formula & space group & theory & result & expt. \\
\hline
W$_{3}$Mo & #10 & PBEsol + SOC & λ$_{ep}$ 0.29; partial λ of the lowest three phonon branches relative to λ$_{tot}$ 25 %; superconducting critical temperature T$_{c}$ 0.00 K; T$_{c}$ (anisotropic) 0.00 K; electronic heat capacity coefficient renormalised by electron-phonon coupling 5.3 mJ/(K² mol of formula units); DOS at E$_{F}$ summed over both spin channels 0.44 per eV per atom & - \\
PdTi$_{2}$S$_{4}$ & #12 & r²SCAN & λ$_{ep}$ 0.32; partial λ of the lowest three phonon branches relative to λ$_{tot}$ 44 %; superconducting critical temperature T$_{c}$ 0.00 K; T$_{c}$ (anisotropic) 0.11 K; electronic heat capacity coefficient renormalised by electron-phonon coupling 4.8 mJ/(K² mol of formula units); DOS at E$_{F}$ summed over both spin channels 0.22 per eV per atom & - \\
MgCuSn & #216 & PBEsol + SOC & λ$_{ep}$ 0.26; partial λ of the lowest three phonon branches relative to λ$_{tot}$ 45 %; superconducting critical temperature T$_{c}$ 0.00 K; T$_{c}$ (anisotropic) 0.00 K; electronic heat capacity coefficient renormalised by electron-phonon coupling 3.0 mJ/(K² mol of formula units); DOS at E$_{F}$ summed over both spin channels 0.34 per eV per atom & - \\
NiRhP & #129 & r²SCAN & λ$_{ep}$ 0.16; partial λ of the lowest three phonon branches relative to λ$_{tot}$ 47 %; superconducting critical temperature T$_{c}$ 0.00 K; T$_{c}$ (anisotropic) 0.00 K; electronic heat capacity coefficient renormalised by electron-phonon coupling 0.96 mJ/(K² mol of formula units); DOS at E$_{F}$ summed over both spin channels 0.12 per eV per atom & - \\
Fe$_{8}$Ni & #139 & GGA-PBEsol & λ$_{ep}$ (minority spin) 0.56; transport e-ph coupling strength of minority-spin electrons 0.63 & - \\
Ag$_{3}$Sn & #139 & r²SCAN & λ$_{ep}$ 0.44; partial λ of the lowest three phonon branches relative to λ$_{tot}$ 41 %; superconducting critical temperature T$_{c}$ 0.29 K; T$_{c}$ (anisotropic) 0.34 K; superconducting transition temperature from the McMillan formula 0.34 K; Allen-Dynes superconducting critical temperature 0.34 K & Ag3Sn (Pmmn): superconducting temperature 1.36 K \\
Sc$_{2}$Ni$_{3}$Si & #194 & r²SCAN & λ$_{ep}$ 0.21; partial λ of the lowest three phonon branches relative to λ$_{tot}$ 13 %; superconducting critical temperature T$_{c}$ 0.00 K; T$_{c}$ (anisotropic) 0.00 K; electronic heat capacity coefficient renormalised by electron-phonon coupling 7.3 mJ/(K² mol of formula units); DOS at E$_{F}$ summed over both spin channels 0.43 per eV per atom & - \\
MgCu2-type ScAl$_{2}$ & - & r²SCAN & λ$_{ep}$ 0.25; partial λ of the lowest three phonon branches relative to λ$_{tot}$ 18 %; superconducting critical temperature T$_{c}$ 0.00 K; T$_{c}$ (anisotropic) 0.00 K; electronic heat capacity coefficient renormalised by electron-phonon coupling 4.9 mJ/(K² mol of formula units); DOS at E$_{F}$ summed over both spin channels 0.56 per eV per atom & superconducting temperature 1.02 K (C15 (Cu2Mg type)) \\